Compound  Case  Method  Remark  Gibbs energy barrier at 25 °C (largest rise from the reactants or any minimum reached first) [kJ/mol]
aqueous oxidation of the Si-Si bond of Si(OH)-Si at a corner of a ten-atom cage cut from silicon and capped with H, as on a (111) face (a cluster model of silicon) by peracetic acid with HF  3 additional explicit solvent waters, etchant standard state 1 mol/L, etchant pieces together from the start, non-lowest alternative, single-step oxidation  r²SCAN-D4/SMD//B3LYP-D4  this method missed its lab check  58.2
the aqueous cleavage of the Si-O bond of Si(OH)3-OPO(OH)2 (a cluster model of phosphosilicate glass) by HF with HCl  3 further explicit waters, etchant at 1 mol/L, its parts already together, an alternative to the lowest path found, associative path  PBE0-D3(BJ)/SMD//B3LYP-D4  this method missed its lab check  52.1